First-principles data

Calculations on TiRu4Al3 in I4/mmm with N12 yield a volume per atom of 13 Å³ per atom.
Calculations on HfNi4Au in F-43m with BLYP yield a volume per atom of 14 Å³ per atom.